crystal; symmetry; case; theory; result
HfTiTaC2N; P63mc; dilute solid solution of copper; r2SCAN; "enthalpy of solution of Cu 2.63 eV; enthalpy of solution of Cu at saturation 2.63 eV; misfit volume of Cu -2.4 Å3; excess of the dissolution enthalpy at saturation over its element-referenced value 0.00 eV"
Re3B4; P63/mmc; dilute solid solution of copper; r2SCAN; "enthalpy of solution of Cu 2.43 eV; enthalpy of solution of Cu at saturation 2.43 eV; misfit volume of Cu -1.6 Å3; excess of the dissolution enthalpy at saturation over its element-referenced value 0.00 eV"
Mg2Sc2Zr6C3N7; Cmmm; dilute Cu solute; LDA; "enthalpy of solution of Cu 2.95 eV; enthalpy of solution of Cu at saturation 3.19 eV; misfit volume of Cu 10.2 Å3; excess of the dissolution enthalpy at saturation over its element-referenced value 0.24 eV"
W3MoC4; P-6m2; dilute Cu solute; r2SCAN; "enthalpy of solution of Cu 4.09 eV; enthalpy of solution of Cu at saturation 4.09 eV; misfit volume of Cu -0.8 Å3"